{"compound": "CaVBO4", "space_group": "Ccc2", "method": "PBE+U", "ΔHf [eV/atom]": -2.90}